Hg7Se3Te4 (Cm, monoclinic), point defect Li(Hg) (site 6 of 7), site fraction 1/21
functional: HSE
substitution energy: -0.83 eV

Ti2Rh (I4/mmm, tetragonal), point defect Cu(Ti), site fraction 1/18
functional: GGA-PBEsol
substitution energy: 1.44 eV

Fe4Pd5 (I4/mmm, tetragonal), point defect Mn(Fe), site fraction 1/12
functional: r²SCAN
remark: doubtful: the result may have an error that comes from the set-up or the analysis
substitution energy: -0.84 eV

Pd6Sn2Te (P-62m, hexagonal), point defect Ag(Pd) (13-fold site), site fraction 1/18
functional: GGA-PBEsol
substitution energy: 0.82 eV

Ba2LaRuO6 (P-1, triclinic), point defect Na(Ba), site fraction 1/6
functional: WC
remark: not the ground state; doubtful: it includes the strain energy of another functional's geometry
substitution energy: 3.94 eV

HfPt9Zn2 (P4/mmm, tetragonal), point defect Ni(Pt) (site 3 of 4), site fraction 1/18
functional: r2SCAN+rVV10
substitution energy: 0.34 eV

Ru2CoCu4Al (R3m, rhombohedral), point defect Pd(Ru) (next to 3 Al, 1 Co, 7 Cu and 3 Ru), site fraction 1/8
functional: DFT-LDA
remark: doubtful: it includes the strain energy of another functional's geometry
substitution energy: -1.05 eV

lacroixite (NaAlPO4F), point defect Si(P), site fraction 1/4
functional: GGA-PBEsol
substitution energy: 1.38 eV

In3Ga2AlAs6 (P2, monoclinic), point defect Pb(In) (site 2 of 2), site fraction 1/6
functional: HSE
remark: doubtful: it includes the strain energy of another functional's geometry
substitution energy: 1.63 eV

In6P2As3Sb (P3m1), Sn substituting for P (site 1 of 2), 1 in 6
functional: r2SCAN-L
remark: doubtful: it includes the strain energy of another functional's geometry
substitution energy: 0.64 eV

Pt3Ni (Pmmm), Cu substituting for Ni, 1 in 8
functional: r²SCAN
remark: doubtful: it includes the strain energy of another functional's geometry
substitution energy: -0.05 eV

alpha-NbPd3, point defect Sc(Pd) (site 1 of 2), site fraction 1/27
functional: HSE
substitution energy: 0.59 eV

Co2FeAl (Fm-3m), Ge substituting for Al, 1 in 8
functional: r2SCAN+rVV10
substitution energy: 0.39 eV

Mg4STe3 (Pmm2), P substituting for S, 1 in 4
functional: r2SCAN+D3(BJ)-ATM
remark: doubtful: it includes the strain energy of another functional's geometry
substitution energy: 3.22 eV

MgY2N (P63/mmc, hexagonal), point defect Co(Mg), site fraction 1/8
functional: GGA-PBEsol
substitution energy: 1.75 eV

RhPCl2, point defect Te(P) in a sheet, site fraction 1/9
functional: MS1
remark: doubtful: it includes the strain energy of another functional's geometry
substitution energy: 1.47 eV

NaInSe2 (R-3m, rhombohedral), point defect Si(In), site fraction 1/7
functional: r²SCAN
substitution energy: 2.09 eV

Sn2S3Te, point defect P(S) (site 2 of 3) in a sheet, site fraction 1/18
functional: GGA-PBEsol
substitution energy: 1.35 eV

Mg2Sn2GeO8 (C2/m), Si substituting for Sn, 1 in 4
functional: HSE
substitution energy: -3.61 eV

CaCd2 (P63/mmc), Na substituting for Ca, 1 in 12
functional: r²SCAN
substitution energy: 0.67 eV

Mg2ZrRh (F-43m, cubic), point defect Sn(Mg) (next to 4 Mg and 4 Zr), site fraction 1/16
functional: vdW-DF2
remark: doubtful: it includes the strain energy of another functional's geometry
substitution energy: -0.08 eV

Heusler TaCo2Al, Co-site vanadium, site fraction 1/16
functional: r²SCAN
substitution energy: 1.25 eV

TiMoNi4Si9 (Cm, monoclinic), point defect Co(Ni) (site 4 of 4), site fraction 1/12
functional: HSE
substitution energy: -0.23 eV

Hf3ZnO (Cmcm, orthorhombic), point defect Ni(Zn), site fraction 1/6
functional: GGA-PBEsol
substitution energy: -0.49 eV